Computed values

Task: estimate the r2SCAN+rVV10 result for perovskite BaTiO3 with 1 Ti replaced by Si in a supercell of 8 formula units (space group Cm (No. 8), no stress) (remark: not checked against measurements; functionals give different forms of the perovskite cell).
Answer: largest oxygen shift from the ideal position 0.39 Å